DFT results

Q: What does DFT (r2SCAN) give for an O atom (bonded to 1 In and 3 Zn; 2.46 Å from the defect) at an O vacancy holding one H (charge +1; as H on metal; the missing O was bonded to 1 Ga and 2 Zn; nearest metals Ga at 1.7 Å, Zn at 1.8 Å, Zn at 2.4 Å, Zn at 3.3 Å and Zn at 3.4 Å) in low-density amorphous structure of InGaZnO$_{4}$ at 5.53 grams per cubic centimetre (remark: such values missed their lab check; a learned potential made the glass)?
A: The quadrupole coupling C_Q of ¹⁷O is -3.33 MHz and the field-gradient asymmetry η is 0.60.